First-principles data

Ta3Tc (P4/mmm, tetragonal), (101) facet by r2SCAN -> surface energy 3.14 J/m2
VMoC (P3m1, trigonal), fluorine interstitial by r2SCAN -> binding energy of one added F atom 0.64 eV, volume that one added F atom takes up 10.2 Å³, change of the cell's net moment with one F atom added 0.00 μB
CeCo2Zn (P6_3/mmc, hexagonal) by r2SCAN -> energy of formation -0.12 eV/atom
cubic HfV2O7 (Pa-3, cubic), (100) facet, on: anion by r²SCAN+U -> adsorption energy of CH3 on an anion 0.74 eV
MgSO4·H2O (C2/c), (111) surface by r²SCAN+rVV10 -> ionization energy 7.25 eV
CoNiGe (P63/mmc) by r2SCAN -> energy of formation -0.07 eV/atom
NaGaBr4 (Pnma, orthorhombic) by r²SCAN+rVV10 -> density 3.69 g/cm³, energy above competing phases -40 meV/atom, cohesive energy 2.93 eV/atom
KGe3As3 (Pnma, orthorhombic) by r2SCAN -> energy of formation -0.26 eV/atom
AgMg2AlTe4 (I-42m, tetragonal) by r2SCAN -> energy of the cheapest swap of two unlike atoms 0.32 eV
HfZr2N4 (Pnma), (100) surface by r2SCAN (remark: may be polar) -> surface energy 1.78 J/m2
Hf6CN2 (P-31m), no spin by r2SCAN -> density 12.99 g/cm³, cohesive energy 7.31 eV/atom, states at Fermi level 0.815 per eV per atom
zinc blende MgS by the study of doping limits (r²SCAN, against HSE06's band edges) -> p-type doping limit above the valence-band top 0.56 eV, n-type doping limit below the conduction-band bottom -0.617 eV
Mg3In2S6 (C2, monoclinic) by r2SCAN -> binding energy of a hydrogen-like acceptor 48.0 meV, orbital radius of a hydrogen-like acceptor 7.4 Å, binding energy of a hydrogen-like donor 39.2 meV, orbital radius of a hydrogen-like donor 9.1 Å, static permittivity that screens a point charge 19.9
RbYO2 (R-3m, rhombohedral) by DD-r²SCANH with spin-orbit coupling -> calculated band gap 6.53 eV
Mg3V2O8 (C2/m, monoclinic) by r2SCAN -> calculated band gap 3.49 eV; vs measured: Mg3V2O8 (Cmce): optical gap = 3.85 eV (fundamental absorption boundary, optical absorption)
CaNiGe2 (Cmcm), (111) surface, no spin by r2SCAN -> work function 4.08 eV
YGaN2 (Pmc2_1, orthorhombic) by HSE06 -> net moment 0.00 μB/atom
WMn3Ni12 (P4/mmm) by r2SCAN -> energy of formation -0.15 eV/atom
ScNbCN (R3m, rhombohedral), (10-14) facet by r2SCAN -> adsorption energy of whole H2 in r2SCAN -0.13 eV
Sn2SiO6 (C2/c) by r2SCAN -> shear modulus 18 GPa, Young's modulus 47 GPa
In7ZrV8O32 (C2/m, monoclinic) by PBEsol -> net moment 0.02 μB/atom
As4S4 (C2/c, monoclinic), (021) facet by r²SCAN+rVV10 -> surface energy 0.18 J/m2
Al35GeAs18P18 (Pm, monoclinic) by r²SCANh -> energy of formation -0.67 eV/atom
Sr4Fe3O10 (I4/mmm, tetragonal) by r²SCAN+U (remark: the magnetic order is undecided) -> largest atomic moment 3.56 μB, magnetisation 0.68 T, size of the spin polarisation at Fermi level 100 %, lead of parallel spins over the best other order 1 meV per magnetic atom